First-principles data

At the HISS level, oxygen vacancy in amorphous indium–gallium–zinc oxide (In:Ga:Zn atomic ratio 5:1:3) (22 sampled sites that can trap electrons, Fermi level at the conduction band minimum) (remark: a learned potential made the glass; not checked against measurements) shows a fraction of sites where charge state 0 has the lowest formation energy of 50 % and a fraction of sites where charge state +2 has the lowest formation energy of 50 %.
According to r2SCAN on r2SCAN+rVV10 geometries, a vacuum-separated Hf0.5Zr0.5O2 (112) slab containing 8 cation planes and constructed from the tetragonal structure (space group P42/nmc) (indexed on a 3.6 × 3.6 × 5.2 Å cell, Hf and Zr in alternate planes, with 1 × (3 O replaced by 2 N) on each face per 37 Å² cell) (remark: not checked against measurements) has an E(parent bulk) − E(monoclinic P21/c bulk) of 114.1 meV per cation.
According to harmonic transition-state theory on rev-vdW-DF2, the reaction Co(cyclo[C(CHCH3)CHCHCHCH])(EtCp)* → Co(EtCp)* + cyclo[C(CHCH3)CHCHCHCH]* on Si-terminated CoSi2(111) (remark: this method missed its lab check on barriers; the saddle is mainly another motion than the bond's breaking) has a log₁₀ of the forward rate constant kf (s⁻¹) at 200 °C of -5.8, a log₁₀ of the forward rate constant kf (s⁻¹) at 300 °C of -2.5, a log₁₀ of the forward rate constant kf (s⁻¹) at 400 °C of -0.1 and a log10 of the reverse rate constant in s⁻¹ at 300 °C, per site at unit coverages of -15.6.
At the PBE0-D3(BJ)//ωB97X-D3(BJ) level, the gas-phase dissociative ionization e⁻ + P(OMe)2 → P(OMe)⁺ + OCH3 + 2 e⁻ (remark: not checked against measurements) shows a reaction threshold energy from thermochemistry at 0 K of 11.46 eV.